First-principles data

According to harmonic transition-state theory on rev-vdW-DF2, the HCOOH* → HCOO* + H* step on the (0001) facet of Ru precovered with 2.9 TMM per nm² (1.02 nm² cell, tmm: trimethylenemethane) (remark: this method missed its lab check on clean surfaces' barriers; the barrier may be too high, as the path starts above the reactants' lowest state; any barrier to entering the layer is left out) has a log10 of the reaction probability per collision from the gas (300 °C, if the layer doesn't block it) of -2.7.